DFT results

Within detailed balance with unit sticking on rev-vdW-DF2, Mo(PF<sub>3</sub>)<sub>6</sub> on the Mo/Si-terminated (110) surface of tetragonal MoSi<sub>2</sub> (remark: this method missed its lab check on binding energies) is found to have a common logarithm of the desorption rate coefficient k<sub>des</sub> in s⁻¹ at 200 °C of 12.3, a common logarithm of the desorption rate coefficient k<sub>des</sub> in s⁻¹ at 300 °C of 13.1 and a common logarithm of the desorption rate coefficient k<sub>des</sub> in s⁻¹ at 400 °C of 13.7.
Within HSE, the Ag interstitial in wurtzite BeO (P6<sub>3</sub>mc) (remark: a lower state may be missing; the carriers may be the host's own; less sure for a partly filled d or f shell; a charge may not be stable; the host's gap may be too narrow; this method missed its lab check) is found to have a (2+/3+) level relative to the valence band maximum of 0.09 eV and a (2+/3+) level's depth below the conduction band minimum of 9.47 eV.
Within rev-vdW-DF2, the reaction AlH(CH3)* → Al(CH3)* + H* on Al/Cu-terminated θ-CuAl2(101) (remark: this method puts whole depositions too far uphill) is found to have a ΔE of reaction with adsorbates at infinite separation of -0.14 eV.
The band of the bend of GeH bonded to Ge and two Si (2 modes per cell) at the reacting site after the step SnH4(g) → SnH3* + H* (at the two atoms of one dimer (bare Ge and bare Ge)) on otherwise H-terminated Si(001)-2×1 (2.4 nm² cell) was studied in r²SCAN+rVV10 (remark: not checked against measurements; the product may have lower forms), where its IR intensity per cell with the field normal to the surface equals 0.7 km/mol.
The band of the Si-O stretch of OH bonded to Si (mixed with the motion of the slab's own bonds; the lower in wavenumber of 2 such; one mode per cell) at the reacting site before the step Al-O-H* + Hf(NMe2)4 → Al-O-Hf(NMe2)3* + HNMe2 (earlier: AlMe3 monomer binds at O-H and loses Me as CH4, then H2O replaces the grafted group's Me with OH, releasing CH4 (twice)) on α-cristobalite SiO2(101) with 4.9 single silanols per nm² (1.6 nm² cell) was studied in rev-vdW-DF2, where its d<sub>avg</sub> of the bonds involved in the stretching mode equals 1.650 Å.
Within B3LYP-D4/C-PCM, the fourth transition state in the aqueous cleavage of the Si-O bond of Si(CF3)(OH)2-OSiH3 (a cluster model of a low-k film or a silane's monolayer) by water (helped by H3PO4) (3 further explicit waters, etchant at 1 mol/L, associative path; at this point: Si-O breaks) is found to have a Si(central)–O(leaving) bond length of 2.332 Å and a modulus of the imaginary frequency ω<sub>i</sub> of 128 1/cm.
An O atom (bonded to 2 In and 1 Ga; 3.81 Å from the defect) at an O vacancy holding two H (charge 0; as two H on metals; the missing O was bonded to 1 In, 1 Ga and 1 Zn; nearest metals Ga at 1.8 Å, Zn at 1.9 Å, In at 2.2 Å, Ga at 3.2 Å and Ga at 3.5 Å) in amorphous In-Ga-Zn oxide (In:Ga:Zn = 3:2:1) was studied in r²SCAN (remark: such values missed their lab check; a learned potential made the glass), where its electric quadrupole coupling constant C_Q of the O-17 nucleus equals 4.68 MHz and its η (EFG) equals 0.31.
Hf-site Al next to O-site F in ferroelectric orthorhombic HfO<sub>2</sub> (charge -1, spin 1/2, on the O site with 3 Hf at a mean 2.10 Å, about C1 symmetry, nucleus: O with 4 Hf at 2.10 to 2.27 Å, 2.27 Å from the atom with the most spin) was studied in PBEsol on HSE06 geometries (remark: this charge is never the stable one; the electron may be partly the host's own), where its ¹⁷O Fermi contact term equals -9.30 MHz, its anisotropic part b of the ¹⁷O hyperfine interaction (A∥ = a<sub>iso</sub> + 2b) equals -6.04 MHz, its C<sub>Q</sub>(¹⁷O) equals 0.99 MHz and its spin density integrated over the atom's Voronoi cell equals 0.084 electrons.
The H interstitial in 2H-MoTe<sub>2</sub> (P6<sub>3</sub>/mmc) was studied in r²SCAN+rVV10 with HSE06 band edges, where its upper limit of the stable charge-state range equals 1 e and its lowest stable defect charge state equals 0.00 e.
Vacancy-mediated Be diffusion in TiN (Fm-3m) (on Ti's site, paired with a vacancy of Ti, rich limits set by the pure elements or spontaneous vacancies, ignoring other compounds) was studied in PBEsol on r²SCAN geometries (remark: the same calculation in r2SCAN missed its lab check; diffusion in real samples may be far faster), where its activation energy of diffusion with equilibrium vacancies, Ti-rich equals 5.60 eV and its activation energy of diffusion with equilibrium vacancies, N-rich equals 3.07 eV.
A C atom (bonded to 3 H and C; one of 2 alike) of intact adsorbed AlMe2(OiPr) on clean Cu(111) surface (coverage 0.67 per nm²) was studied in r²SCAN ΔSCF on r²SCAN+rVV10 geometries (remark: its lab check passed, but had no case like this), where its binding energy of the C 1s photoemission line (zero at the Fermi level, calibrated using one measured line) equals 284.33 eV.
The reaction Si-Si + NH3 → Si-NH2 + H-Si of one molecule with one Si-Si bond in a-SiOₓ (x = 1.75, Si<sub>40</sub>O<sub>70</sub> model) (at one 2.32 Å bond picked as typical, with the attacked Si bonded to 3 O and 1 Si, and the leaving Si to 2 O and 2 Si at angles of 106°, 106° and 117° to the bond, at the transition state) was studied in r²SCAN+rVV10 (remark: the glass is a bond-switching model; the search may have missed a lower form), where its imaginary frequency (rest of the glass fixed) equals 389 1/cm, its Si–Si distance between the attacked center and the leaving atom equals 3.42 Å, its distance of the molecule's nitrogen atom from the attacked silicon atom equals 1.77 Å, its N(molecule)–H(transferred) distance equals 1.11 Å and its distance d(Si–H) between the leaving and transferred atoms equals 1.85 Å.
Within LAK on r²SCAN geometries, an O atom (bonded to 2 In and 2 Ga; 2.84 Å from the defect) at interstitial H (charge -1; as H on metal; nearest metals Ga at 1.6 Å, In at 2.3 Å, In at 3.0 Å, Ga at 3.4 Å and In at 3.5 Å) in amorphous In-Ga oxide (In:Ga = 3:1) (remark: such values missed their lab check; a learned potential made the glass; usually not the lowest form at this charge; includes a lasting rearrangement of the glass) is found to have an electric quadrupole coupling constant C_Q of the O-17 nucleus of -2.97 MHz.
Within rev-vdW-DF2, N<sub>2</sub>* dissociation to 2 N* on Pt(111) (remark: not checked against measurements) is found to have a ΔE of reaction with adsorbates at infinite separation of 0.62 eV.
Within r²SCAN+rVV10, the reaction O(surface) + Cl2(g) → 2 Cl(surface) + 1/2 O2(g) on initially clean α-Al<sub>2</sub>O<sub>3</sub>(1-102) surface with 1.6 O atoms per nm² each replaced by 2 Cl (1.22 nm² cell) (remark: not checked against measurements; a rebuilt layer, which a real surface needn't reach) is found to have a ΔE<sub>r</sub> averaged over coverage from 0 to this value of -0.71 eV.
Al-site Nb in YAG (Al<sub>5</sub>Y<sub>3</sub>O<sub>12</sub>) (Ia-3d) (on the 16a site with 6 O neighbours at a mean 1.92 Å, in the growth that favours it most, with chemical potentials relative to the elements of 0 eV for Nb and -1.76 eV for Al) was studied in r²SCAN with HSE06 band edges (remark: not checked against measurements), where its formation energy in the +2 charge state with the Fermi level at the valence band maximum equals -6.86 eV, its formation energy in the +1 charge state with the Fermi level at the valence band maximum equals -2.92 eV, its formation energy in the 0 charge state with the Fermi level at the valence band maximum equals 1.93 eV, its formation energy in the -1 charge state with the Fermi level at the valence band maximum equals 7.60 eV, its formation energy in the -2 charge state with the Fermi level at the valence band maximum equals 13.78 eV and its ΔH<sub>f</sub> (E<sub>F</sub> = E<sub>VBM</sub> + E<sub>g</sub>/2) equals -0.61 eV.